Within r²SCAN+rVV10, a short-circuited Al(111)/Hf0.5Zr0.5O2(111)/Al(111) capacitor with the film in the ferroelectric Pca2_1 phase (6 cation planes thick, ordered alloy, fcc Al strained to fit the film, abrupt single-domain model, polarization counted from cubic fluorite, at the interface that the polarization points toward) (remark: not checked against measurements) is found to have an areal density of contacts from the film's Zr to the electrode's Al of 13.3 per nm², a shortest length of contacts from the film's Zr to the electrode's Al of 3.10 Å and a mean length of contacts from the film's Zr to the electrode's Al of 3.33 Å.